- CaSrO4 (space group I422), +1.5% uniaxial strain along [001]: DFT-PBEsol lowest Γ-point phonon frequency excluding acoustic modes (imaginary reported as negative) 156.7 cm⁻¹
- NaLiS2 (space group P3m1), +1.5% biaxial strain in the (0001) plane: rSCAN electron band mass 0.59 mₑ
- Sb₂Se₂Te, isolated sheet, biaxially strained in plane by +2.25%: revPBE+SOC electron band mass 0.10 mₑ
- tetragonal manganese monoselenide (space group I-4m2, No. 119), biaxial ε∥ = -1%, (110) plane: DFT (LDA) cell length a 3.986 Å, lattice parameter c 5.384 Å, calculated density 5.202 g/cc, average nearest-neighbor distance ⟨dNN⟩ 2.405 Å, shortest center-to-vertex distance in the Se coordination polyhedron 2.405 Å, longest Se–neighbour distance in the first coordination sphere 2.405 Å [experiment: unstrained MnSe (cubic, Fm-3m): density 5.45 g/cm³ (298 K)]
- orthorhombic ordered Sr₀.₅Ca₀.₅HfO₃ (space group Imm2, No. 44): DFT-r2SCAN electron band mass 0.66 mₑ
- orthorhombic Sn₂Cu₅Ag (space group Amm2, No. 38): LAK calculated band gap 0.0 eV
- half-Heusler TiNiSn (space group F-43m): SevenNet-0+D3(BJ) (machine-learned potential) lowest Γ-point phonon frequency excluding acoustic modes (imaginary reported as negative) 175.4 cm⁻¹
- tetragonal In₂KCAs (space group P4mm, No. 99): DFT-r2SCAN enthalpy of formation 0.3 eV/atom
- hexagonal Fe₄MnV (space group P-6m2, No. 187), biaxial ε∥ = +3%, (0001) plane: DFT-PBEsol (remark: doubtful) maximum atom-resolved spin moment 2.934 μ_B, strain energy Es 22.01 meV/atom, direction-averaged in-plane stress σip (positive for tension) 10.06 GPa
- trigonal Sn₂SiGe₃ (space group P3m1, No. 156), biaxial ε∥ = +2%, (0001) plane: PET-MAD-S 1.6 (machine-learned potential) volume 27 Å³ per atom
- cubic ordered AlSb₀.₇₅P₀.₂₅ (space group P-43m, No. 215): DFT-r2SCAN calculated band gap 1.2 eV
- monoclinic ordered W₀.₅Mo₀.₅S₂ (space group Pm, No. 6), +1% (001) biaxial strain, out-of-plane dimension fixed: PET-OMAD-S+D3(BJ) (machine-learned potential) strain energy Es 3.255 meV/atom, direction-averaged in-plane stress σip (positive for tension) 3.120 GPa
- Sc2AlGaN4 (space group P3m1): DFT-PBEsol volume 13 Å³ per atom
- Zr2NbCN2 (space group Cm), Cm order with 56% unlike pairs: MACE-MPA-0 (machine-learned potential) relative energy E_rel (reference: Pm ordering) -1.328 meV/atom
- rhombohedral ordered Ge₀.₅Si₀.₅C (space group R3m, No. 160), biaxial ε∥ = +0.5%, (11-20) plane: DFT-PBEsol calculated minimum direct energy gap 2.583 eV
- cubic dipalladium silicide (space group Fm-3m, No. 225): DFT-PBE calculated density 8.506 g/cc, average nearest-neighbor distance ⟨dNN⟩ 2.481 Å, cell length a 5.730 Å, mean distance d_avg of the 4 nearest atoms from the Pd site 2.481 Å [experiment: Pd2Si (P-62m): density 9.59 g/cm³]